DFT results

uranium vanadium oxide (UV2O6) [P-31m], Ga incorporated on the vanadium sublattice, 1 in 6 by GGA-PBEsol → a-axis lattice constant 4.948 angstrom, unit-cell edge length c 4.764 angstrom, ⟨dNN⟩ (dopant site, 6-fold coordination) 1.984 angstrom, volume change per atom -0.063 %